The reaction pyrrole → NC4H4* + H* (by N-H scission) on a-Al₂O₃ with a surface OH coverage of 7.2 per nm² (slab cell with a surface area of 1.11 nm²) was studied in r2SCAN+rVV10 (remark: one patch of a glass that a learned potential made; the slab has a lower form), where its Bader charge of the reacting Al atom at the transition state equals 2.60 e, its Bader charge of the reacting O atom at the transition state equals -1.32 e, its Bader charge of the reacting N atom at the transition state equals -1.34 e and its Bader charge of the reacting H atom at the transition state equals 0.63 e.